Simulation summary

r2SCAN+rVV10 predicts that a surface Zn atom (bonded to 3 S, and to N of the adsorbate; 0.2 Å below the adsorbate-free surface's top heavy atom) beside intact adsorbed pyridine on bare zinc-blende ZnS(110) (coverage 0.82 per nm²) has a minimum bond distance r_min(Zn–S) of 2.30 Å, a longest Zn-S bond distance of 2.34 Å and a substrate–adsorbate bond distance d(Zn–N) of 2.07 Å.